- polar corundum FeGaO3: r2SCAN+U+rVV10 elongation of the Wulff shape 1
- CrVO4-type InO4P: HSE06 theoretical minimum direct band gap 4.84 eV, theoretical E_gap with SO coupling 4.54 eV; vs experiment: band gap 4.5 eV (orthorhombic)